Simulation summary

Calculations on Ag<sub>3</sub>Sc<sub>3</sub>HfSe<sub>8</sub> in R-3m, No. 166 with r²SCAN yield an E<sub>form</sub> of -1.30 eV/atom.